[r²SCAN] Ca2Sb2O7 (space group Imma): formation energy = -2.35 eV per atom
[r²SCAN] rhombohedral Zn₄SeS₃ (space group No. 160): formation energy = -0.94 eV per atom
[r2SCAN+rVV10] β-manganous sulfide: formation energy = -1.10 eV per atom; vs measured: formation enthalpy = -47.6 kcal/mol (β, sphalerite, 298 K)
[r2SCAN+rVV10] trigonal PtZnTeO₆ (space group No. 163): formation energy = -1.10 eV per atom
[r2SCAN+rVV10] beta-BiCsS₂: formation energy = -0.91 eV per atom
[r²SCAN] CsVN2 (space group Fd-3m): formation energy = -0.97 eV per atom
[r2SCAN+U] orthorhombic lithium nickel orthosilicate (space group No. 31): formation energy = -2.38 eV per atom
[r²SCAN] cubic ZnZr (space group No. 221): formation energy = -0.32 eV per atom